{"compound": "monolayer MoSSe (S-Mo-Se from bottom to top) on monolayer WSe2 with AbA CbC stacking", "system": "stacking notation starts at the bottom, capitals mark anions, common in-plane lattice imposed on the layers", "method": "HSE06-D3(BJ) on r2SCAN+rVV10 geometries", "remark": "not checked against measurements; sensitive to the layer spacing, which this method didn't relax", "energy relative to AbA BaB stacking [meV per unit cell]": 20.50}
{"compound": "monolayer MoSSe (Se-Mo-S from bottom to top) on monolayer MoSe2 with AbA CbC stacking", "system": "stacking notation starts at the bottom, capitals mark anions, common in-plane lattice imposed on the layers", "method": "optB86b-vdW", "remark": "not checked against measurements; sensitive to the choice of valence shells", "energy relative to AbA BaB stacking [meV per unit cell]": 25.16, "distance from the top atomic plane of the lower layer to the bottom atomic plane of the upper layer [angstrom]": 3.309}